Simulation summary

crystal & space group & system & functional & remark & isotropic hyperfine coupling constant of ¹⁷⁷Hf [MHz] & ¹⁷⁷Hf dipolar HFC A_dip (A∥ = A_iso + 2A_dip) [MHz] \\
\hline
o-hafnium dioxide & Pca2_1, no. 29 & complex of a F dopant on an O site and an Y dopant on a Hf site, charge +1, spin 1/2, on the O site with 3 Hf at a mean 2.10 Å, about C1 symmetry, nucleus: Hf with 7 O at 2.09 to 2.23 Å, 2.12 Å from the atom with the most spin & HSE06 & the electron may be partly the host's own; the isotropic part lacks core polarization & -18.8 & -0.66 \\